[r2SCAN with semicore states] amorphous InGaZnO_x (In/Ga/Zn molar ratio 2/2/1), In atom (bonded to 6 O at 2.07 to 2.44 Å), defect-free, quenched sample 2 (remark: such values missed their lab check, which had only other elements; a learned potential made the glass): quadrupole coupling C_Q of ¹¹⁵In = 236 MHz
[r2SCAN+rVV10] methylated amorphous SiO2 with 2.8 Si-CH3/nm² and 1.4 OH/nm² (model of SiOCH), tricarbonyl(trimethylenemethane)ruthenium adsorbed on a full inhibitor layer of pivalic acid (bound by tBuCOOH + OH* → C5H9O2* + H2O; 0.7 per nm²), 1.45 nm² cell (remark: one patch of a glass that a learned potential made; the slab may have a lower form): shortest distance from the molecule's H to the surface's Si = 2.95 Å, height of the precursor's Ru above the undisturbed layer's top heavy atom = 0.1 Å, net Bader charge of the adsorbed molecule = -0.01 e